SevenNet-l3i5 (machine-learned potential) gives orthorhombic As2 Ba2 O7 (space group Imma) a K_0 of 123 GPa.
PET-OMAD-S (machine-learned potential) predicts that tetragonal Cu2 Hg1 Ir1 (space group P4/mmm) has a K_0 of 180 GPa.
DFT (PBEsol) predicts that tetragonal Cr1 Ni4 (space group I4/m) has a K_0 of 252 GPa.
DFT (PBEsol) gives orthorhombic Ca1 Cu1 La1 Pd1 (space group Amm2) a K_0 of 56 GPa.
MACE-MPA-0 (machine-learned potential) gives CaPd2PAs (space group I4mm) a K_0 of 92 GPa.
DFT (PBEsol) gives HfWGaC (space group P-3m1) a K_0 of 185 GPa.
SevenNet-0 (machine-learned potential) gives tetragonal In3 Os1 Sc2 (space group P4/mmm) (remark: doubtful: the cell is unstable against strain in DFT) a K_0 of 62 GPa.
SevenNet-l3i5 (machine-learned potential) gives Ca2OBrI (space group C2/m) a K_0 of 20 GPa.